- Zr$_{2}$RuZn intermetallic (space group P4/mmm): DFT-PBEsol mean atomic volume 17 Å³ per atom
- Zn$_{3}$CdTe$_{4}$ (zinc cadmium telluride) (space group P-43m): DFT-r2SCAN maximum zone-centre vibrational frequency of the computational cell 172.6 cm⁻¹, formation energy referenced to the F-43m phases of CdTe and ZnTe 11.68 meV/atom
- Ba$_{3}$C$_{4}$MgN$_{8}$ (space group R-3m): DFT-HSE06 (remark: doubtful: the cell and its end members may not have kept one structure) formation energy referenced to the R-3m phases of MgCN$_{2}$ and BaCN$_{2}$ 82.50 meV/atom
- Ca$_{4}$Cl$_{3}$I$_{5}$ (space group Cm): r²SCAN+D3(BJ) calculated density 3.436 g/cm^3, mean nearest-neighbour (NN) spacing 2.901 Å, lattice parameter a 27.46 Å, length of lattice vector b 4.335 Å, lattice parameter c 7.435 Å, lattice parameter β (conventional cell) 100.3 deg
- CdLi$_{2}$SeSiTe$_{3}$ (space group Cm): DFT-PBEsol (remark: doubtful) static dielectric constant ε$_{0}$ 10
- PdSi$_{2}$ (palladium silicide) (space group Fm-3m): DFT-HSE06 near-Fermi-level density of states (DOS, window half-width ≈ 0.2 eV) 0.237 states/eV per atom, average Fermi velocity 9.759 10⁵ m/s
- Ge$_{3}$O$_{8}$Sn (space group Pmmm): DFT-PBEsol (remark: without LO-TO splitting) ω$_{max}$(Γ) 836 cm⁻¹
- GeSb2SeTe3 (space group R3m): rVV10 mean atomic volume 31 Å³ per atom
- YZrPt4Al2 (space group P-6m2): DFT-HSE06 near-Fermi-level density of states (DOS, window half-width ≈ 0.2 eV) 0.495 states/eV per atom
- Cu$_{2}$O$_{4}$Si (space group I-42d), +1.6% (001) biaxial strain, out-of-plane dimension fixed: PET-OMat-S (machine-learned potential) (remark: without LO-TO splitting) ω$_{max}$(Γ) 832 cm⁻¹
- Cd2HgZnTe2SeS (space group Pmm2): r²SCAN+D3(BJ)+SOC calculated band gap E$_{g}$ 0.4 eV
- At$_{2}$Cl$_{2}$Cs$_{2}$Pb (space group I4/mmm), at 3 gigapascals: DFT-HSE06 calculated band gap E$_{g}$ 2.8 eV